Formula  Symmetry  System  Theory  Result  experiment
LaCuS<sub>2</sub>  P3m1, #156  -  DFT-r2SCAN  cell parameter a 4.104 angstrom; c lattice constant 6.239 angstrom; theoretical density 4.863 g/cm³; average nearest-neighbor distance 2.460 angstrom; minimum first-shell distance around Cu 2.284 angstrom; distance from copper to the furthest atom in its first coordination sphere 2.464 angstrom  LaCuS2 (monoclinic, P21/c): density = 5.29 g/cm³ (single crystal, directly measured density)
KRb3Pd2H4  Amm2  -1.6% uniaxial strain along [010]  DFT-HSE06  cell parameter a 6.096 angstrom; b-axis lattice constant 5.983 angstrom; c lattice constant 12.81 angstrom; theoretical density 3.641 g/cm³; average nearest-neighbor distance 2.205 angstrom; minimum first-shell distance around Pd 1.691 angstrom  -
Ti<sub>2</sub>Pb  Cmcm, #63  -  DFT-r2SCAN  cell parameter a 3.638 angstrom; b-axis lattice constant 13.91 angstrom; c lattice constant 4.520 angstrom; theoretical density 8.800 g/cm³; average nearest-neighbor distance 2.890 angstrom  -
L12 Pd<sub>3</sub>Pb  -  -  DFT-PBEsol  cell parameter a 4.038 angstrom; theoretical density 13.28 g/cm³; average nearest-neighbor distance 2.855 angstrom; mean interatomic distance between lead and its 12 nearest neighbouring atoms 2.855 angstrom  a = 4.022 Å (ordered Cu3Au type), density = 13.32 g/cm³ (synthetic)
CaHN  I4mm, #107  -  DFT-r2SCAN  cell parameter a 3.522 angstrom; c lattice constant 5.658 angstrom; theoretical density 2.607 g/cm³; average nearest-neighbor distance 1.451 angstrom; mean interatomic distance between calcium and its 10 nearest neighbouring atoms 2.498 angstrom  -
Sn<sub>2</sub>ZrSe<sub>6</sub>  R-3, #148  (0001) biaxial strain, ε = -1.2%  r2SCAN+D3(BJ)  cell parameter a 6.553 angstrom; c lattice constant 18.93 angstrom; theoretical density 5.677 g/cm³; average nearest-neighbor distance 2.700 angstrom; minimum first-shell distance around Se 2.699 angstrom; distance from selenium to the furthest atom in its first coordination sphere 2.711 angstrom  -
TiAu<sub>2</sub>Sn  P4/mmm, #123  -  DFT-r2SCAN  cell parameter a 4.149 angstrom; c lattice constant 4.240 angstrom; theoretical density 12.76 g/cm³; average nearest-neighbor distance 2.933 angstrom  -
RbTlCuAuI<sub>4</sub>  C2, #5  uniaxial [100] strain of +1%  DFT-HSE06  cell parameter a 12.30 angstrom; b-axis lattice constant 9.054 angstrom; c lattice constant 8.482 angstrom; theoretical density 5.126 g/cm³; average nearest-neighbor distance 2.789 angstrom; minimum first-shell distance around Cu 2.459 angstrom  -
Ge3S5Se  Cm  +3% biaxial strain in the (001) plane  r2SCAN+rVV10  cell parameter a 13.72 angstrom; b-axis lattice constant 3.549 angstrom; c lattice constant 8.278 angstrom; theoretical density 3.985 g/cm³; average nearest-neighbor distance 2.384 angstrom; minimum first-shell distance around Se 2.499 angstrom  -
CuGeAs<sub>2</sub>  I-42d, #122  -  DFT-r2SCAN  cell parameter a 5.583 angstrom; c lattice constant 10.91 angstrom; theoretical density 5.588 g/cm³; average nearest-neighbor distance 2.374 angstrom; mean interatomic distance between germanium and its 4 nearest neighbouring atoms 2.452 angstrom  -
SrAg5  F-43m  at 1.5 GPa  DFT-r2SCAN  cell parameter a 7.887 angstrom; theoretical density 8.488 g/cm³; average nearest-neighbor distance 2.938 angstrom; minimum first-shell distance around Sr 3.272 angstrom; distance from strontium to the furthest atom in its first coordination sphere 3.415 angstrom; dilatation ΔV/V -2.021 %  SrAg5 (hexagonal, P6/mmm) at ambient pressure: density = 8.16 g/cm³
CoB  Cmcm, #63  -  DFT-r2SCAN  cell parameter a 2.840 angstrom; b-axis lattice constant 7.123 angstrom; c lattice constant 3.015 angstrom; theoretical density 7.595 g/cm³; average nearest-neighbor distance 1.943 angstrom; minimum first-shell distance around B 1.834 angstrom  CoB (Pnma): density = 7.32 g/cm³ (theoretical density)